DFT results

antipolar Pbca-HfO$_2$ with 6.25% of the host cations replaced by titanium (clamped to the polar phase's (001) plane at -2% biaxial strain, in its own lowest orientation, one quasi-random Hf30Ti2O64 cell) was studied in HSE06 on r²SCAN+rVV10 geometries (remark: not checked against measurements), where its HOMO offset relative to the polar Pca2_1 film, with levels aligned at the anions equals -0.18 eV and its conduction band minimum relative to that of the polar Pca21 film (aligned at the anions) equals -0.19 eV.
the P21/c monoclinic phase of ZrO$_2$ with Sc dopants at 6.25% of cation sites and charge-neutralizing O vacancies at 1.56% of sites (clamped to the polar phase's (001) plane at -2% biaxial strain, in its own lowest orientation, one quasi-random Zr30Sc2O63 cell) was studied in HSE06 on r²SCAN+rVV10 geometries (remark: not checked against measurements), where its HOMO offset relative to the polar Pca2_1 film, with levels aligned at the anions equals -0.15 eV and its conduction band minimum relative to that of the polar Pca21 film (aligned at the anions) equals 0.00 eV.
Within HSE06 on r²SCAN+rVV10 geometries, Hf$_{0.5}$Zr$_{0.5}$O$_2$ + 3.12 at.% Ca (cation basis), orthorhombic Pbca, antipolar, with 1.56% of O sites empty to balance the dopant charge (clamped to the polar phase's (001) plane at -2% biaxial strain, in its own lowest orientation, one quasi-random Zr16Hf15CaO63 cell) (remark: not checked against measurements) is found to have a HOMO offset relative to the polar Pca2_1 film, with levels aligned at the anions of -0.15 eV and a conduction band minimum relative to that of the polar Pca21 film (aligned at the anions) of 0.16 eV.
non-polar orthorhombic (Pbcn) HfO2 with Ca on 3.12% of the cation sites and compensating vacancies on 1.56% of the O sites (clamped to the polar phase's (111) plane at +3% biaxial strain, in its own lowest orientation, one quasi-random Hf31CaO63 cell) was studied in HSE06 on r²SCAN+rVV10 geometries (remark: not checked against measurements), where its HOMO offset relative to the polar Pca2_1 film, with levels aligned at the anions equals -0.21 eV and its conduction band minimum relative to that of the polar Pca21 film (aligned at the anions) equals -0.05 eV.
Gd-doped, O-deficient tetragonal ZrO$_2$ (P42/nmc) with Gd on 6.25% of cation sites and compensating vacancies on 1.56% of O sites (clamped to the polar phase's (001) plane at +2% biaxial strain, in its own lowest orientation, one quasi-random Zr30Gd2O63 cell) was studied in HSE06 on r²SCAN+rVV10 geometries (remark: not checked against measurements; the tetragonal cell is distorted, and is tetragonal only on average; 4f levels left out), where its HOMO offset relative to the polar Pca2_1 film, with levels aligned at the anions equals -0.06 eV and its conduction band minimum relative to that of the polar Pca21 film (aligned at the anions) equals 0.56 eV.